First-principles data

Calculations on the (0001) surface of PdMo13S26 (P-3) with r2SCAN+rVV10 yield a surface energy γ of 0.19 J/m2. Calculations on the (0001) face of Ba3La2Bi3 (P6_3/mcm) with r2SCAN+rVV10 yield a surface energy γ of 0.64 J/m2. Calculations on the (001) face of K3Na3LiAl3Ge2O12 (P1) with r2SCAN (remark: may be polar) yield a surface energy γ of 0.97 J/m2. Calculations on the (110) face of Mg2Au3TaO6 (C2/m) with r2SCAN yield a surface energy γ of 1.05 J/m2. Calculations on the (12-3) face of BeZnSi2As4 (Pc) with r2SCAN yield a surface energy γ of 0.89 J/m2. Calculations on the (111) face of RhHg2 (P4/mmm) with r2SCAN+rVV10 yield a surface energy γ of 1.18 J/m2. Calculations on the (011) surface of Ca7Cu8NiO16 (Pmm2) with r2SCAN yield a surface energy γ of 1.07 J/m2. Calculations on the (110) surface of Lu2Ge2O7 (C2/m) with r2SCAN yield a surface energy γ of 1.06 J/m2.